Calculated properties

r²SCAN predicts that FeMn (P4/mmm) has a mean Bader basin volume (Mn) of 12.4 Å³ and a mean Bader basin volume (Fe) of 13.0 Å³.
r²SCAN predicts that Bi2Pd3Ba (C2/m) has a mean Bader basin volume (Ba) of 26.6 Å³, a mean Bader basin volume (Pd) of 21.8 Å³ and a mean Bader basin volume (Bi) of 26.8 Å³.